F-43m InSb host with magnesium incorporated at 1.56% of the indium lattice positions (2.3×10²⁰ cm⁻³), without spin-orbit coupling, r2SCAN+rVV10 cell size and shape kept as before doping, periodically spaced neutral dopants by LAK on r2SCAN geometries (remark: the same calculation in HSE06 missed its lab check) → theoretical change in the band gap on doping (between the host-like band edges) 0.023 eV
InAlP2 (space group P-4m2) in which Ge replaces 3.12% of the In atoms (3.4×10²⁰ cm⁻³), ordered alloy, neutral dopants in a periodic supercell, undoped r2SCAN lattice parameters, without SOC by TASK on r2SCAN geometries (remark: not checked against measurements; other states lie between the host-like edges; the band edge that is followed isn't the host's outermost in this method) → theoretical change in the band gap on doping (between the host-like band edges) -0.028 eV
F-43m ZnTe host with copper incorporated at 3.12% of the zinc lattice positions (5.6×10²⁰ cm⁻³), without spin-orbit coupling, r2SCAN+rVV10 cell size and shape kept as before doping, periodically spaced neutral dopants by TASK on r2SCAN geometries (remark: the same calculation in HSE06 missed its lab check) → theoretical change in the band gap on doping (between the host-like band edges) -0.131 eV
GaAlAs2 (space group P-4m2) in which Cd replaces 3.12% of the Ga atoms (3.4×10²⁰ cm⁻³), ordered alloy, neutral dopants in a periodic supercell, undoped r2SCAN lattice parameters, without SOC by DFT (r2SCAN) (remark: the same calculation in HSE06 missed its lab check) → theoretical change in the band gap on doping (between the host-like band edges) -0.039 eV
2H-CdS (P6₃mc) with In substituting for 1.39% of the Cd, 2.8×10²⁰ cm⁻³, without spin-orbit coupling, r2SCAN+rVV10 cell size and shape kept as before doping, periodically spaced neutral dopants by DFT (r2SCAN) (remark: the same calculation in HSE06 missed its lab check) → theoretical change in the band gap on doping (between the host-like band edges) -0.037 eV
ZnO (P63mc) with Y on 1.39% of the Zn sites (5.9×10²⁰ cm⁻³), periodic array of neutral dopants, at the undoped r2SCAN lattice, no spin-orbit coupling by LAK on r2SCAN geometries (remark: the same calculation in HSE06 missed its lab check) → theoretical change in the band gap on doping (between the host-like band edges) 0.030 eV
F-43m AlP host with sulfur incorporated at 1.56% of the phosphorus lattice positions (3.8×10²⁰ cm⁻³), neutral dopants on a regular lattice, r2SCAN cell of the dopant-free crystal, SOC off by DFT (r2SCAN) (remark: the same calculation in HSE06 missed its lab check) → theoretical change in the band gap on doping (between the host-like band edges) -0.006 eV